compound; symmetry; case; method; remark; defect formation energy at mid-gap [eV]
CaYCuTeSe2; Cmcm; N on Te's site, in the growth that favours it most; r2SCAN+rVV10 with HSE06 band edges; -; 2.95
HfAgKTe2Se; No. 11; hafnium-site aluminum (Al_Hf), growth conditions most conducive to defect formation; r2SCAN+rVV10 with HSE06 band edges; -; 0.55
Hg2CdZnS4; I-42m; Cd on Hg's site, in the growth that favours it most; r2SCAN with HSE06 band edges; -; -0.06
ThNI; No. 129; nitrogen vacancy (V_N), growth conditions most conducive to defect formation; r2SCAN+rVV10 with HSE06 band edges; further charges may be stable; -0.88
MgGeN2; Cm; Ce on Mg's site, site 2a at 0.25 0 0.75, in equilibrium with the phases into which the crystal would decompose; r2SCAN with HSE06 band edges; further charges may be stable; 2.22
gallium aluminum phosphide (Ga7AlP8); No. 216; gallium-site promethium (Pm_Ga), 24g position, fractional coordinates 0.0, 0.25, 0.25, growth environment where the defect forms most readily; r2SCAN with HSE06 band edges; -; 2.71
K2NiF4-type Ca2SiO4; No. 139; silicon-site arsenic (As_Si), growth conditions most conducive to defect formation; r2SCAN with HSE06 band edges; -; 1.24
strontium beryllium nitride (SrBe2N2); No. 140; nitrogen-site carbon (C_N), growth conditions most conducive to defect formation; r2SCAN with HSE06 band edges; -; 1.62
lithium titanium fluoride (LiTiF5); No. 15; lithium-site magnesium (Mg_Li), growth conditions most conducive to defect formation; r2SCAN with HSE06 band edges; further charges may be stable; -1.25
copper niobium sulfide (CuNbS3); No. 62; niobium-site vanadium, growth conditions most conducive to defect formation; r2SCAN with HSE06 band edges; -; 0.60
ScOCl; No. 59; scandium-site nickel (Ni_Sc), growth conditions most conducive to defect formation; r2SCAN+rVV10 with HSE06 band edges; further charges may be stable; 0.92
nowackiite (Zn3Cu6As4S12); -; arsenic-site germanium (Ge_As), Wyckoff position 3a at (0, 0, 0.31), chemical potentials most favourable to the defect; r2SCAN with HSE06 band edges; -; 0.31